Simulation summary

| Formula | Space group | System | Method | Remark | Result |
|---|---|---|---|---|---|
| HfTaFe4 | F-43m | Nb atom occupying a Ta lattice site, 12.5% Nb doping | DFT (PBEsol) | - | electronic DOS in a window of about ±0.4 eV centered on the Fermi energy 1.095 states/eV per atom; spin polarisation of the electronic states near the Fermi level -19.13 %; net spin magnetization integrated over the cell 45.47 Bohr magnetons; largest atomic spin magnetic moment 1.633 Bohr magnetons |
| Mn5Si3-type Zr5Si3 | - | Ca atom occupying a Zr lattice site (15-fold site), sublattice concentration 1/20 | SOGGA11 | - | electronic DOS in a window of about ±0.4 eV centered on the Fermi energy 0.535 states/eV per atom |
| AgMnSe2 | P-3m1 | - | DFT (r2SCAN) | - | electronic DOS in a window of about ±0.4 eV centered on the Fermi energy 0.374 states/eV per atom; spin polarisation of the electronic states near the Fermi level 92.15 %; largest atomic spin magnetic moment 4.168 Bohr magnetons |
| Y4Pd3Ge | Pmm2 | neutral Pd vacancy (site 2 of 3), 32-atom cell | r2SCAN+D3(BJ) | - | electronic DOS in a window of about ±0.4 eV centered on the Fermi energy 0.648 states/eV per atom |
| Ti3C2Si | P6_3/mmc | - | vdW-DF3-opt1 | - | electronic DOS in a window of about ±0.4 eV centered on the Fermi energy 0.308 states/eV per atom |
| Au4InSn2 | Pbam | Zn atom occupying an In lattice site, sublattice concentration 1/4 | hybrid DFT (HSE06) | doubtful: it relaxed to a cell whose proportions differ from the given one's by over 8% | electronic DOS in a window of about ±0.4 eV centered on the Fermi energy 0.270 states/eV per atom |
| CuIn | C2/m | Hg substituting for In (next to 6 Cu and 6 In), 1 in 15 | DFT (r2SCAN) | - | electronic DOS in a window of about ±0.4 eV centered on the Fermi energy 0.223 states/eV per atom |
| Pd5Sn7 | I4mm | - | DFT (r2SCAN) | - | electronic DOS in a window of about ±0.4 eV centered on the Fermi energy 0.350 states/eV per atom |
| Zr7As4 | P-1 | P atom occupying an As lattice site (site 4 of 4), sublattice concentration 1/16 | DFT-LDA | - | electronic DOS in a window of about ±0.4 eV centered on the Fermi energy 0.717 states/eV per atom |
| ZrS | P4/nmm | - | MS0 | - | electronic DOS in a window of about ±0.4 eV centered on the Fermi energy 0.562 states/eV per atom |
| TaSn3S6Se2 | - | neutral S vacancy (site 3 of 6) in a sheet, supercell of 36 atoms | hybrid DFT (HSE06) | - | electronic DOS in a window of about ±0.4 eV centered on the Fermi energy 0.132 states/eV per atom |
| Ba2NiBiO6 | Fm-3m | Mn atom occupying a Ni lattice site, sublattice concentration 1/4 | DFT (PBEsol) | - | electronic DOS in a window of about ±0.4 eV centered on the Fermi energy 0.531 states/eV per atom; spin polarisation of the electronic states near the Fermi level 14.48 %; net spin magnetization integrated over the cell 2.909 Bohr magnetons; largest atomic spin magnetic moment 2.443 Bohr magnetons |
| bct Pa | - | Zr on a lattice site, sublattice concentration 1/32 | hybrid DFT (HSE06) | - | electronic DOS in a window of about ±0.4 eV centered on the Fermi energy 1.399 states/eV per atom |
| ScHf2ZrN4 | P2/m | - | DFT-LDA | - | electronic DOS in a window of about ±0.4 eV centered on the Fermi energy 0.289 states/eV per atom |
| Ni4AgIn | F-43m | Au atom occupying an Ag lattice site, sublattice concentration 1/4 | AM05 | not the ground state; doubtful | electronic DOS in a window of about ±0.4 eV centered on the Fermi energy 1.090 states/eV per atom |
| Ti4CoPd | P4/mmm | - | DFT (PBEsol) | - | electronic DOS in a window of about ±0.4 eV centered on the Fermi energy 0.850 states/eV per atom; spin polarisation of the electronic states near the Fermi level -0.24 %; largest atomic spin magnetic moment 0.506 Bohr magnetons |